Simulation summary

| formula | case | method | remark | segregation energy from the film's middle (negative if favorable) [eV per Si] |
|---|---|---|---|---|
| unsupported (100) nanosheet comprising 6 cationic layers of orthorhombic Pca21-HfO2 | polar axis c, 1×2 cell, bare, doped with 1 Si for Hf per 51 Å² cell, dopants in the outermost cation layer | one-shot HSE06 on r²SCAN+rVV10 orbitals and geometries | the same calculation in r2SCAN+rVV10 missed its lab check; the doped film is only metastable; includes the doped film's leaving its phase with the dopants in the middle | -0.268 |
| unsupported (100) nanosheet comprising 6 cationic layers of orthorhombic Pca21-ZrO2 | polar axis c, 1×2 cell, bare, doped with 1 Si for Zr per 51 Å² cell, dopants in the second cation layer | one-shot HSE06 on r²SCAN+rVV10 orbitals and geometries | the same calculation in r2SCAN+rVV10 missed its lab check; includes the doped film's leaving its phase; includes the doped film's leaving its phase with the dopants in the middle | 0.028 |